Calculated properties

When MnRhB (Pnma) is calculated with DFT (r2SCAN), the net spin moment is 0.0 μB/atom. When LuEr2C2 (No. 164) is calculated with DFT (r2SCAN) (remark: 4f moments left out; the magnetic order is undecided), the net spin moment is 0.1 μB/atom. When Mn3V2Ge (No. 194) is calculated with DFT (r2SCAN), the net spin moment is 0.6 μB/atom. We ran hybrid DFT (HSE06) on Ti3O5 (C2/c) and found that its net spin moment is 0.0 μB/atom. We ran r2SCAN+U on WIrO6 (No. 148) and found that its net spin moment is 0.0 μB/atom. We ran r2SCAN+rVV10 on K4Na2Hg3PbSn2 (Cmcm) and found that its net spin moment is 0.0 μB/atom. When CuZn9O10 (P1) is calculated with DFT (r2SCAN) (remark: the magnetic order is undecided), the net spin moment is 0.1 μB/atom. When VNb2Se6S3 (No. 11) is calculated with r2SCAN+D4 (remark: the magnetic order is undecided), the net spin moment is 0.0 μB/atom. We ran DFT (r2SCAN) on Fe4Li3As3P (No. 99) and found that its net spin moment is 0.0 μB/atom. When Sr3As2O8 (No. 166) is calculated with DFT (r2SCAN), the net spin moment is 0.0 μB/atom. We ran DFT (r2SCAN) on W2MgN4 (No. 166) and found that its net spin moment is 0.0 μB/atom. We ran HSEsol on Mo2AlSr2Ba2LiO12 (No. 141) and found that its net spin moment is 0.0 μB/atom.